Sr$_3$Al$_2$O$_6$ (space group I4/mmm), (001) surface plane / r²SCAN / ionisation energy: 3.66 eV
Sr$_2$CeO$_4$ (space group Pbam) / a photodiode's simulation (drift-diffusion, with HSE06's gap and AMSET on r²SCAN's bands) / photodiode 3 dB bandwidth: 0.57 GHz / product of 3 dB bandwidth and QE: 0.56 GHz / photodiode saturation current density: 167.0 A/cm² / quantum efficiency under 266 nm illumination: 100 %
La$_3$Mg$_7$In$_4$ (space group Immm) / r²SCAN+rVV10 / ΔH$_f$: -0.37 eV/atom
Bi$_6$NbO$_{12}$ (space group R-3) / r²SCAN / volume: 15.3 Å^3/atom
UIr$_3$B$_2$ (space group P6/mmm) / time-dependent r²SCAN / main EELS peak energy (TDDFT): 31.7 eV
HgIn$_4$P$_4$S (space group I-4), temperature: 900, bands: hse06, carriers: holes, doping: 19 / strained cells' levels (r²SCAN, without spin-orbit coupling) / deformation potential E$_{def}$ of the valence band: 1.5 eV
Ti$_3$V$_3$Si$_2$B (space group P-62m) / r²SCAN (remark: the magnetic order is undecided) / maximum local magnetic moment: 0.76 Bohr magnetons / magnetic polarization J: 0.00 T / absolute spin polarisation at the Fermi level: 0.00 % / energy of the lowest non-ferromagnetic order relative to the ferromagnetic state: -1 meV per magnetic atom
SbP (space group R3m) / r²SCAN+D4 / mass per unit volume: 5.48 g/cm^3 / energy relative to competing phases: 85 meV per atom / electronic density of states at the Fermi level N(E$_F$): 0.07 per eV per atom
Sr2Ir2Ge (space group Immm) / r²SCAN, from the Fermi surface / average Drude plasma frequency: 3.99 eV
Sr$_2$La$_2$MgSn$_3$O$_{12}$ (space group P1), temperature: 300, mass of: Sn, mass: 47.9 / Boltzmann equation in r²SCAN, with Sn's mass set to 47.9 / κ$_l$,avg (300 K, BTE, r2SCAN, mass of one element modified): 4.18 W/m·K / largest eigenvalue of κ$_{lat}$ (r2SCAN, phonon BTE, T = 300 K, one element's mass altered): 4.39 W/m·K / minimum over directions of the lattice thermal conductivity κ$_l$ at 300 K from r2SCAN Boltzmann transport with mass substitution on one element: 3.87 W/m·K / κ$_L$,max/κ$_L$,min at 300 K (r²SCAN, BTE, mass of one element modified): 1.14 / direction-averaged κ$_L$ at 300 K without isotope scattering (r2SCAN phonon BTE, modified atomic mass for one element): 4.19 W/m·K / mean phonon Γ/ω at 300 K (r2SCAN BTE, atomic mass of one species altered): 2.68 %
BaAg$_4$Ge$_2$ (space group Cmmm) / linear response in r²SCAN / total EPC strength: 0.58
Mg$_3$Al$_2$N$_4$ (space group C2/c) / r²SCAN / shear modulus: 89 GPa / Young's modulus of elasticity: 221 GPa
pyrochlore Y$_2$Zr$_2$O$_7$ / r²SCAN / low-frequency dielectric constant: 40.5
CaYSi$_2$ (space group Pmmn) / r²SCAN+rVV10 / mass per unit volume: 3.43 g/cm^3 / energy relative to competing phases: 4 meV per atom / E$_{coh}$: 4.82 eV/atom / electronic density of states at the Fermi level N(E$_F$): 0.38 per eV per atom
zircon-type GdAsO$_4$ / HSE06 with independent particles, at long wavelengths / static birefringence Δn (HSE06, IPA): 0.082 / static refractive index (HSE06, independent-particle approximation): 1.78
SbSiTe3 (space group R-3, rhombohedral) / r²SCAN / shear modulus: 10 GPa / Young's modulus of elasticity: 25 GPa
Sc$_5$GeS$_4$ (space group I4/m) / r²SCAN / ρ$_{ph}$(300 K) along the most conductive axis: 23.41 μΩ·cm
NiAs-type TiSb / r²SCAN, harmonic / minimum optical phonon frequency at q = 0 (r2SCAN, imaginary given as negative): 140 1/cm / highest Γ-point phonon frequency without LO-TO splitting (r2SCAN): 243 1/cm / min. cell-doubling phonon freq. (r2SCAN, imaginary as negative): 50 1/cm / largest-magnitude imaginary frequency in the r2SCAN phonon spectrum (shown as negative, 0 if none): 0 1/cm / highest phonon frequency calculated with r2SCAN: 248 1/cm / average phonon frequency ⟨ω⟩ calculated with r2SCAN: 165 1/cm
Cs$_2$HgAsI$_6$ (space group Fm-3m) / r²SCAN+rVV10 / ΔH$_f$: -0.86 eV/atom
Th3OsSe2 (space group C2/m) / r²SCAN / magnetic moment per atom: 0.00 μ_B/atom
BaHoAgSe$_3$ (space group Cmcm) / r²SCAN+rVV10 / mass per unit volume: 6.78 g/cm^3 / energy relative to competing phases: -23 meV per atom
8H-SiC / r²SCAN+rVV10 with independent particles and HSE06's gap, where absorption reaches 1 per μm (remark: by direct transitions alone, 1.71 eV above the indirect gap) / photon energy at which the absorption coefficient reaches 1 μm⁻¹: 4.36 eV
NaZn$_3$V$_4$O$_{12}$ (space group R-3) / r²SCAN+U / ΔH$_f$: -2.15 eV/atom
Co2Al3 (space group P-3m1) / r²SCAN, from the Fermi surface / average Drude plasma frequency: 4.76 eV
SrH$_2$Cl$_4$ (space group Fdd2) / HSE06 / computed E$_{gap}$: 7.00 eV
Tm$_5$Pt$_2$Te$_2$ (space group Cmcm), temperature: 300 / r²SCAN / relative weight of four-phonon processes in the scattering of heat-conducting phonons at 300 K (r2SCAN Boltzmann transport): 10.6 % / phonon mean free path at 50% cumulative lattice thermal conductivity at 300 K (BTE, r2SCAN): 8.0 nm
Ca$_2$Bi$_2$O$_5$ (space group P-1) / r²SCAN+rVV10 / highest pure quadrupole resonance frequency of bismuth-209: 116.4 MHz
MnPdCr$_4$S$_8$ (space group F-43m) / r²SCAN / mass per unit volume: 4.10 g/cm^3 / energy relative to competing phases: 48 meV per atom / E$_{coh}$: 4.15 eV/atom / electronic density of states at the Fermi level N(E$_F$): 0.34 per eV per atom
AuTl$_8$ (space group I4/mmm), (110) surface plane / r²SCAN / WF: 3.65 eV
In$_5$Te$_6$ (space group R-3m) / r²SCAN+rVV10 / K$_0$: 35 GPa
MoMn$_2$B$_4$ (space group Immm), (013) surface plane / r²SCAN / specific surface energy: 2.35 J m⁻²
Hf3SiC (space group Cmcm) / r²SCAN+rVV10, for the best-conducting or the mean polarisation (remark: above a zero of ε1 at 1.46 eV that is too damped to count) / first plasmon energy E$_p$ (best-conducting or mean polarisation): 19.14 eV